Computed values

compound; symmetry; system; theory; remark; result
the reaction Al(CH3CH(CH2)CH3)3Cl* + Ni(tmeda)Cl* → Ni(CH3CH(CH2)CH3)(tmeda)Cl* + Al(CH3CH(CH2)CH3)2Cl* on Al-terminated Ni2Al3(10-11); -; tmeda: tetramethylethylenediamine; optB88-vdW//rev-vdW-DF2; this method puts whole depositions too far uphill; reaction energy relative to isolated adsorbed species, without coadsorbate interactions 2.72 eV
reaction MoH2Cp2(g) + 26/3 O3(g) → Mo(s) + 10 CO2(g) + 6 H2O(g); -; -; ωB97M(2) with measured sublimation enthalpies; the same calculation in ωB97M-V missed its lab check; heat of reaction at 298 K (ΔH) -73.43 eV
bimolecular gas-phase exchange InH₂(CH₃) + SiH₄ → InH₃ + SiH₃CH₃; -; -; ωB97X-D3(BJ); -; "activation entropy ΔS‡ at 298 K and 1 bar for the singlet pathway from isolated reactants -150.9 J/(mol K); ΔZPVE from the separated reactants to the singlet TS 10.5 kJ/mol"
W; Im-3m; ordered alloy with Cu on 1 of 16 W sites, neutral W15Cu cell of symmetry Pm-3m, in tension along [100], other stresses relaxed; RPBE; -; "true tensile stress at 1% strain 3.34 GPa; true tensile stress at 2.5% strain 7.85 GPa; true tensile stress at 5% strain 14.2 GPa; true tensile stress at 7.5% strain 18.7 GPa; true tensile stress at 10% strain 21.0 GPa; true tensile stress at 12.5% strain 21.5 GPa"
one W adatom at the triangular-microfaceted B step of the Cu(111) surface; -; -; transition-state theory on r²SCAN+rVV10; "this method missed its lab check on barriers; the adatom is metastable, as it's lower once it enters or rearranges the surface; functionals disagree on its spin"; "jump rate per path over the step edge to the lower terrace at 25 °C 0.90 s⁻¹; jump rate per path over the step edge to the lower terrace at 100 °C 260 s⁻¹; jump rate per path over the step edge to the lower terrace at 250 °C 160000 s⁻¹; jump rate per path over the step edge to the lower terrace at 400 °C 5.8e+06 s⁻¹"
B-Nb₂O₅; C2/c, monoclinic; point defect Pt(Nb); r²SCAN with HSE06 band edges; "spin-orbit coupling matters here, and is left out; less sure for a partly filled d or f shell; a charge may not be stable; a lower state may be missing; the host's gap is unsure"; "trap level E_t − E_v (2-/3-) 3.85 eV; trap depth E_c − E_t (2-/3-) 0.21 eV"
reaction Ru(Me-amd)2(CO)2* + H* → Ru(Me-amd)(CO)2* + HMe-amd* on Ru(0001); -; HMe-amd: N,N'-dimethylacetamidine, Me-amd: N,N'-dimethylacetamidinate; harmonic transition-state theory on RPBE//rev-vdW-DF2; "the saddle is only one stage's, and another may be higher; the barrier may be far too high, as the path may not begin at the reactant's lowest pose; DFT didn't follow the whole path"; "log10 of the site-normalized forward rate constant in s⁻¹ at unit coverages, 200 °C 2.9; log10 of the site-normalized forward rate constant in s⁻¹ at unit coverages, 300 °C 5.1; log10 of the site-normalized forward rate constant in s⁻¹ at unit coverages, 400 °C 6.7"
non-crystalline In-Ga oxide of metal composition In:Ga = 1:2; -; "Ga atom (bonded to 5 O; to 4 O without the defect; 3.81 Å from the defect) at interstitial H (charge +1; as a hydroxyl; nearest metals Ga at 2.5 Å, Ga at 2.6 Å, Ga at 2.8 Å, Ga at 2.9 Å and In at 3.1 Å)"; HSE06 on r²SCAN geometries; "such values missed their lab check; a learned potential made the glass; includes a lasting rearrangement of the glass"; C_Q (e²qQ/h) of ⁷¹Ga -17.4 MHz
a-SiO₂ (4.1 OH/nm²); -; "band of the C-C stretch of CH3 bonded to C (mixed with the N-C stretch of CH3 bonded to N; N-C stretch of CH2 bonded to C and N; the higher in wavenumber of 2 such; one mode per cell) at the reacting site after the step O-H* + (O)2Hf(NEtMe)2* → (O)3Hf(NEtMe)* + HNEtMe (earlier: Hf(NEtMe)4 binds at O-H and loses NEtMe as HNEtMe, then the grafted group loses NEtMe as HNEtMe to another O-H), 1.5 nm² cell"; DFT-PBEsol; "one small patch, and a learned potential made the glass; the product may have lower forms"; average bond length for the stretching mode 1.521 Å
4H-CSi; P6₃mc, hexagonal; pair made of a Ga substitutional on Si and a vanadium substitutional on Si, on the hexagonal site of Si and the quasi-cubic site of Si, net spin 1 μB at charge -1 and 2 μB at charge -2; DD-r²SCAN; the pair isn't bound at some charges; "total mass-weighted distortion ΔQ (-1/-2) 0.66 amu^½ Å; largest single-atom relaxation between charge states -1 and -2 0.07 Å"
SiGe (F-43m) with Se on 1.56% of the Ge sites (3.7×10²⁰ cm⁻³); -; ordered alloy, periodic array of neutral dopants, at the undoped r2SCAN lattice, no spin-orbit coupling; LAK on r²SCAN geometries; "not checked against measurements; its carriers are neither clearly free nor bound"; CBM-referenced L-valley energy of the dopant-free host 0.451 eV
rearranged form of bare β-Si3N4(0001); -; one impact of a neutral 5 eV Cl atom, incident along the normal, aimed at a point 0.1 Å from the highest Si atom, on a line that passes 0.10 Å from Si 0.6 Å below the top and 1.66 Å from N at the top, slab at 0 K, depths below the host's highest atom, negative above it; r²SCAN molecular dynamics; one trajectory, not a mean; "potential energy change ΔV at 1.3 fs along the trajectory -0.26 eV; potential energy change ΔV at 13 fs along the trajectory -0.48 eV; potential energy change ΔV at 24.4 fs along the trajectory -0.88 eV; potential energy change ΔV at 36 fs along the trajectory 0.90 eV; potential energy change ΔV at 40.4 fs along the trajectory 2.85 eV; potential energy change ΔV at 76.9 fs along the trajectory 2.19 eV"
reaction tmm* → CH2CCH2* + CH2* on Hf/N-terminated HfN(100); -; tmm: trimethylenemethane; harmonic transition-state theory on optB88-vdW//rev-vdW-DF2; the same calculation in rev-vdW-DF2 missed its lab check on barriers; "base-10 logarithm of the forward reaction rate constant in s⁻¹ at 200 °C -7.6; base-10 logarithm of the forward reaction rate constant in s⁻¹ at 300 °C -3.9; base-10 logarithm of the forward reaction rate constant in s⁻¹ at 400 °C -1.4; log10 of the reverse rate constant in s⁻¹ at 300 °C, per site at unit coverages 6.5"
initial complex formed between Al(CH₃)₂Cl and PH₃ in the gas phase before protolytic cleavage to Al(CH₃)₂(PH₂) and HCl; -; singlet; ωB97X-D3(BJ); -; "S − ΣS(free reactants) at 298 K, 1 bar -142.0 J/(mol K); sum of Hirshfeld charges on the atoms of the first reactant -0.29 e"
complex of InCl₂ with GeH₃Cl produced in the gas-phase abstraction reaction between InCl₃ and GeH₃; -; doublet; PBE0-D3(BJ)//ωB97X-D3(BJ); not checked against measurements; ΔH(298 K) relative to separated reactants -89.8 kJ/mol
the gas-phase oxidative addition Pt(acac)2 + N2H4 → Pt(acac)2(NH2)2; -; acac: acetylacetonate; PBE0-D3(BJ)//ωB97X-D3(BJ); "the same calculation in ωB97M-V missed its lab check on activation energies; spin-contaminated"; enthalpy of activation at 298 K (singlet pathway, from separated reactants) 231.0 kJ/mol